At the PBEsol level, InBi (P2/m) ((3+3) SL) shows a mean bond length at the Bi site for 6-fold coordination of 3.222 Å and a mean bond length at the In site for 6-fold coordination of 3.163 Å.